DFT results

Calculations on wurtzite ZnO with HSE06@PBE yield a theoretical lowest direct band-gap energy E_dir of 2.581 eV. Experiment gives it a band gap of 3.44 eV.

Calculations on Y2Ge2O5 [P-3m1] with HSE06@PBE yield a theoretical lowest direct band-gap energy E_dir of 1.790 eV.

Calculations on β-MgCl2 [P-3m1] (+0.5% biaxial strain in the (0001) plane) with HSE06@PBE yield a theoretical lowest direct band-gap energy E_dir of 6.862 eV. As measured, unstrained MgCl2 (R-3m) has a band gap of 9.2 eV.

Calculations on cubic SrF2 [Fm-3m] ((110)-plane biaxial strain: +2.4%, cell clamped out of plane) with GW (G0W0 from PBE) yield a theoretical lowest direct band-gap energy E_dir of 10.09 eV.